First-principles data

[ωB97M-V/SMD//B3LYP-D4] cleavage of the Ge–Ge bond in the Ge cluster model Ge(GeH3)(OH)2-GeH3 by aqueous H2F3⁻, 3 extra explicit H2O, [etchant] = 1 M, associative pathway (remark: this method missed its lab check; ωB97M-V's barriers for Ge and SiGe are far above those from measured etch rates): Gibbs energy barrier at 25 °C (largest rise from the reactants or any minimum reached first) = 118.8 kJ/mol, log10 of the Eyring rate per bond in s⁻¹ (25 °C, 1 mol/L of etchant) = -8.0, log10 of the second-order Eyring rate constant per bond in L mol⁻¹ s⁻¹ (25 °C, dilute limit) = -8.0
[B3LYP-D4/C-PCM] first transition state for Ge–O bond cleavage in Ge(OH)3-OGe(OH)3 (GeO2 cluster model) by H2SO4 in water, 3 further explicit waters, etchant at 1 mol/L, its parts already together, associative path; at this point: Ge-O forms and H transfer: Ge-O distance (bond to the leaving group) = 1.776 Å, magnitude of the imaginary frequency = 739 cm-1, Ge-O distance (forming bond) = 2.104 Å, angle between the forming bond and the bond to the leaving group = 88 degrees
[RPBE//r²SCAN+rVV10] clean (0001) surface of cobalt, 3-hexyne adsorbed, 0.84 nm² supercell (remark: not checked against measurements): molecular adsorption energy (negative if bound) = -1.28 eV
[harmonic transition-state theory on rev-vdW-DF2] CCHCHC(C)CCHO* fragmentation step giving CCHCHC(C)C* + HCO* on an Ru(0001) slab (remark: this method missed its lab check on barriers): log10 of the forward rate constant in s⁻¹ (200 °C) = 4.9, log10 of the forward rate constant in s⁻¹ (300 °C) = 6.3, log10 of the forward rate constant in s⁻¹ (400 °C) = 7.3, log10 of the backward rate constant in s⁻¹ (300 °C, per site at unit coverages) = 7.2
[r²SCAN+rVV10] bare Si(001)-(2×1) surface with rebonded SB steps, reaction Si2H6(g) → Si2H5* + H* (dissociative adsorption) at the two atoms of the upper terrace's last dimer (bare Si and bare Si), 4.73 nm² surface cell (remark: this method missed its lab check on barriers; the steps were kept buckled, though a level form with spins is lower in some methods): activation barrier (from the adsorbed state) = 0.34 eV, transition-state energy (relative to the separated reactants) = -0.29 eV, reverse barrier = 2.05 eV, overall barrier (largest rise from any state to a later one) = 0.34 eV
[DFT (PBEsol)] single adsorbed iridium atom on (110)-oriented molybdenum strained 3% in biaxial tension (remark: not checked against measurements): hopping diffusion barrier in the easiest direction = 0.782 eV
[HSE06 ΔSCF on r²SCAN geometries] InGaZnO4 in a low-density amorphous state at 5.53 g/cm³, Ga atom (neighbours O at 1.76, 1.86, 1.90 and 2.13 Å; nearest metal Zn at 2.76 Å; 2.57 Å from the defect) at an O vacancy (charge +2; the missing O was bonded to 1 In and 2 Ga; nearest metals In at 2.1 Å, Ga at 2.6 Å, Ga at 2.6 Å, In at 3.3 Å and Zn at 3.4 Å) (remark: not checked against measurements; a learned potential made the glass; without the cell's charged background, about 0.2 eV higher per unit of positive charge): core-level Ga 2p binding-energy shift (relative to its element's mean in the defect-free film) = 0.88 eV
[harmonic transition-state theory on RPBE//rev-vdW-DF2] the reaction Ta(HBr)(NH)* → Ta(NH)* + HBr* on N-terminated ε-TaN(10-11): log10 of the forward rate constant in s⁻¹ (200 °C) = 9.4, log10 of the forward rate constant in s⁻¹ (300 °C) = 10.0, log10 of the forward rate constant in s⁻¹ (400 °C) = 10.4, log10 of the backward rate constant in s⁻¹ (300 °C, per site at unit coverages) = 10.2
[DFT (PBEsol)] Th at the Σ9 (221)[1-10] symmetric tilt grain boundary in fcc Ir, one solute atom per 0.89 nm² (remark: only its sign in r2SCAN was checked against measurements): Rice-Wang change in the work of separation per solute atom (negative if embrittling) (solute at its most stable site on either fracture surface) = -2.52 eV
[r2SCAN meta-GGA] Si vacancy in the terminating Si layer of C40 TaSi2(10-11), most stable rearrangement of the surface atoms found with 1×1 periodicity (remark: not checked against measurements; its lowest form is 2 × Si vacancy plus Si adatom): effective formation energy (against the bulk, stoichiometric crystal at 300 °C) = 0.35 eV
[r²SCAN + Landauer transport] Σ3 (112) symmetric tilt grain boundary about the [1-10] axis in CsCl-type RuAl, with an interstitial H, solute coverage of 4.59 nm⁻² (remark: this method missed its lab check on pure metals' clean boundaries): specific resistance added to the clean boundary's = -0.031 fΩ m², specific resistance = 0.624 fΩ m², mean electron reflection probability = 46.0 %, Landauer conductance per area = 0.7379 ×10¹⁵ S/m²
[HSE06 on r²SCAN geometries] TaC (space group No. 225), tungsten diffusing by the vacancy mechanism, substituting for Ta, as a complex with a vacant Ta site (remark: not checked against measurements; a hybrid on so coarse a k-mesh is unreliable in a metal; activation energies built on it missed their lab check): migration barrier (in all three dimensions) = 5.21 eV
[DFT (PBEsol)] (-111) facet of monoclinic HfO2 hydroxylated to 2.3 terminal and 2.3 bridging OH sites per nm², band of the skeletal bend at Hf bonded to seven O (mixed with the symmetric Hf-O stretch of OH bonded to two Hf; skeletal bend at Hf bonded to two Cl and four O; 2 modes per cell) at the reacting site after the step O-HfCl3* + H2O → O-HfCl2(OH)* + HCl (earlier: HfCl4 binds at O-H and loses Cl as HCl), cell area 1.3 nm² (remark: such values missed their lab check in r2SCAN+rVV10; the product may have lower forms; less sure, as it couples to atoms that were held): harmonic wavenumber (intensity-weighted mean) = 499 cm-1
[r²SCAN+rVV10] clean (111) surface of copper, reaction Ru(tmm)(CO)3 → Ru(tmm)(CO)2* + CO* (Ru(tmm)(CO)3 = tricarbonyl(trimethylenemethane)ruthenium) at a full inhibitor layer of 1-hexyne (bound by BuCCH → C6H9* + ½ H2; 6.1 per nm²), less one molecule per cell,, 1.48 nm² supercell (remark: the inhibitors move aside, over an unknown barrier): reacting Ru-C distance at the transition state = 2.86 Å, reacting C-Cu distance at the transition state = 2.30 Å
[r2SCAN meta-GGA] Mg-doped rocksalt ZnO with 16.7% of the cation sites substituted, fully relaxed, single Zn40Mg8O48 SQS (remark: the same calculation in r2SCAN+rVV10 missed its lab check): energy relative to the wurtzite phase = 136.3 meV per formula unit
[r2SCAN meta-GGA] amorphous indium gallium zinc oxide with an atomic ratio of In:Ga:Zn = 1:3:2, Zn atom (bonded to 5 O; 2.28 Å from the defect) at an O vacancy holding one H (charge -1; as H on metal; the missing O was bonded to 2 In, 1 Ga and 1 Zn; nearest metals In at 2.0 Å, In at 2.2 Å, Ga at 2.2 Å, Zn at 2.3 Å and Ga at 3.5 Å) (remark: such values missed their lab check; a learned potential made the glass; metals trap two of the electrons, and in HSE06 such forms are almost never as stable as charge +1; the sign means little, as η is near 1): quadrupole coupling C_Q of ⁶⁷Zn = -8.3 MHz, field-gradient asymmetry η = 0.93
[DFT (PBEsol)] B1 ZrN, scandium-on-zirconium substitution (remark: not checked against measurements): change in formation energy at a hydrostatic volume change of -1.5% = -36 meV, change in formation energy at a hydrostatic volume change of +1.5% = 32 meV, change in formation energy at -2% biaxial strain in the (001) plane = -96 meV, change in formation energy at +2% biaxial strain in the (001) plane = 52 meV, change in formation energy at -1% strain under uniaxial stress along [100] = -19 meV, change in formation energy at +1% strain under uniaxial stress along [100] = 13 meV
[a collision-limit estimate on r²SCAN-D4//PBE0-D3(BJ)] the gas-phase reaction Ca(guan)2 → Ca(guan) + guan, guan: N,N'-diisopropyl-2-dimethylamidoguanidinato (remark: not checked against measurements): log10 of an upper bound on the high-pressure rate constant in s⁻¹ (200 °C) = -22.5, log10 of an upper bound on the high-pressure rate constant in s⁻¹ (300 °C) = -14.8, log10 of an upper bound on the high-pressure rate constant in s⁻¹ (400 °C) = -9.4
[r²SCAN-D4//ωB97X-D3(BJ)] gaseous WF3(OH), name: trifluoro(hydroxo)tungsten: electronic energy of the triplet relative to the singlet = 0.44 eV
[r²SCAN+rVV10] HCl adsorbate on bixbyite Y2O3(111) bearing 9.3 F per nm² from fluorination, coverage 0.52 × 10¹⁴ cm⁻², molecular state (remark: one of several forms of this termination; at best metastable, as a reacted form is lower in r2SCAN+rVV10; a bond of the surface opens): shortest bond from adsorbate Cl to surface Y = 2.89 Å, shortest hydrogen bond (Cl-H···F, from the adsorbate's H to the acceptor) = 1.21 Å, largest change in Cl-H bond length on adsorption = 0.190 Å
[B2GP-PLYP-D3(BJ)//ωB97X-D3(BJ)] gas-phase dissociation AlH2(NEt2) → AlH2 + NEt2 (remark: not checked against measurements): bond dissociation energy at 0 K = 4.02 eV
[harmonic transition-state theory on r²SCAN+rVV10//rev-vdW-DF2] surface dissociation step C2H6* + * → C2H5* + H* on Co/Si-terminated CoSi(100) (remark: the same calculation in rev-vdW-DF2 missed its lab check on barriers; the slab's lower magnetic state isn't used): log10 of the forward rate constant in s⁻¹ (200 °C) = 5.7, log10 of the forward rate constant in s⁻¹ (300 °C) = 6.8, log10 of the forward rate constant in s⁻¹ (400 °C) = 7.6, log10 of the backward rate constant in s⁻¹ (300 °C, per site at unit coverages) = 8.3, log10 of the reaction probability per collision from the gas (300 °C) = -4.1
[r2SCAN meta-GGA] C49 ZrSi2(001) / 7 atomic planes of N-terminated rock-salt TiN(111) / C49 ZrSi2(001) junction, layers given from bottom to top, coincidence supercell of 4:15:4 surface cells, strain ≤ 3.8%, close-packed directions rotated by 5° then 5° from one crystal to the next (remark: an idealized interface; a lower structure may exist): interlayer spacing (between the lower ZrSi2 and the TiN) = 1.34 Å, shortest Si-N distance (between the lower ZrSi2 and the TiN) = 1.76 Å, shortest Si-Ti distance (between the lower ZrSi2 and the TiN) = 2.68 Å, shortest Zr-N distance (between the lower ZrSi2 and the TiN) = 2.14 Å, shortest Zr-Ti distance (between the lower ZrSi2 and the TiN) = 3.03 Å
[DFT (PBEsol)] layered hexagonal phase of AlN with a lanthanum cation fraction of 16.7%, constrained to stay flat, fully relaxed, single Al40La8N48 SQS (remark: not checked against measurements): lattice constant a = 3.463 Å, lattice constant c = 4.440 Å